Simulation summary

At the DFT-LDA level, GaInO3 (R32) shows a computed VBM–CBM gap of 1.64 eV. Measurements on GaInO3 (β-Ga2O3 type, C2/m) find a band gap of 3.3 eV (approximate).
According to PET-OMat-S (machine-learned potential), PbSiSn2 (Cm) has an incompressibility of 38 GPa.
According to DFT (PBE), a SnGe2(010) slab (Imm2) (6.4 Å film, hydrogen-capped) has an E_vac − E_CBM of 3.99 eV.
According to PET-OMat-S (machine-learned potential), an elemental silver(110) slab (7.2 Å film) has a surface energy γ of 0.86 J m⁻². Measurements on Ag (Fm-3m) find a mean surface energy of 1.14 J/m².
According to rev-vdW-DF2, a sheet of GeSb2SeTe3 (R3m) (2 layers) has a mean nearest-neighbour distance of 2.951 Å, a vertical distance between the top and bottom atoms of 24.52 Å and a mean layer spacing of 13.71 Å.
According to DFT (PBEsol), neutral interstitial cadmium (Cd(i)) in Cd3Ca (Pm-3m) (32-atom cell) has a near-Fermi-level density of states (DOS, window half-width ≈ 0.4 eV) of 0.498 states/eV per atom.
At the PET-OMAD-S (machine-learned potential) level, In4NaK3Te8 (P422) shows a G_VRH of 10.11 GPa, an E_VRH of 25.72 GPa, a maximum phonon frequency at Γ (simulation cell) of 187.3 1/cm, a formation energy referenced to the I4/mcm phases of KInTe2 and NaInTe2 of 3.094 meV/atom, an isotropic Poisson ratio (VRH) of 0.271 and a longitudinal wave velocity of the polycrystalline aggregate of 2.494 km s⁻¹.
According to DFT (PBE), In3Al3AsP2Bi3 (Cm) has a G_VRH of 23.59 GPa, an E_VRH of 60.26 GPa, a maximum phonon frequency at Γ (simulation cell) of 385.6 1/cm, a formation energy referenced to the R3m phases of InAlAsBi and InAlPBi of -0.226 meV/atom, an isotropic Poisson ratio (VRH) of 0.277 and a longitudinal wave velocity of the polycrystalline aggregate of 3.747 km s⁻¹.